Task: estimate the DFT (PBEsol) result for B3 N2 P1 (Imm2) (+3.6% biaxial strain in (100), no Poisson relaxation).
Answer: calculated energy band gap 0.3 eV

Q: What does r²SCAN+rVV10 give for Sr3PbO4 (Amm2)?
A: The calculated energy band gap is 2.2 eV.